Computed values

Compound, Symmetry, Case, Theory, Remark, Result
rhombohedral Ni₃Pd₂Co₃, No. 160, -, DFT (PBEsol), -, magnetic moment per atom 0.96 μB per atom
SnGe2Si5, P3m1, "P substituting for Si (site 4 of 10), 1 in 30", MACE-MPA-0 (machine-learned potential), -, substitution energy E_sub 0.11 eV
orthorhombic AlZn₂Rh₃, No. 65, "(010) surface, 6.3 Å film", HSE06 hybrid DFT, -, workfunction 4.85 eV
trigonal Mo₂NbSe₂Te₄, No. 156, "neutral tellurium-site vacancy (site 3 of 4), 36-atom cell", r2SCAN+SOC, "doubtful: the cells may differ in a second way, such as a distortion that only some of them made, so their differences needn't come from the stated change", DOS within ~0.4 eV of EF 0.420 states/eV per atom
TaRh2Ga, P4/mmm, "neutral Ga vacancy, 32-atom cell", r2SCAN meta-GGA, doubtful: the result may have an error that comes from the set-up or the analysis, mean radial shift ⟨Δr⟩ of the defect's first neighbours (negative if inward) -0.016 Å
orthorhombic IrZr₃N, No. 63, "neutral iridium-site vacancy, 30-atom cell, from the pure elements", DFT (PBEsol), -, defect formation energy 2.88 eV
Fe5Co, P-1, -, TM, -, DOS within ~0.4 eV of EF 0.710 states/eV per atom; spin polarization ratio near the Fermi energy -0.01 %; largest atomic spin magnetic moment 2.573 Bohr magnetons
Sr4MgZnSb2As2, Cm, -, MACE-MPA-0+D3(BJ) (machine-learned potential), -, heat of formation -0.93 eV/atom